Compound; Symmetry; System; Method; Nearest I–C separation [angstrom]; Nearest I–Ta separation [angstrom]; I offset from the nearest ideal C position [angstrom]; Jump length of I [angstrom]
TaC; Fm-3m, #225; I diffusing interstitially, I on the C site with that atom kicked out in the ground state, at the highest saddle point for 3D diffusion, where I has 4 C and 4 Ta neighbors; r2SCAN; 2.05; 2.43; 1.52; 2.70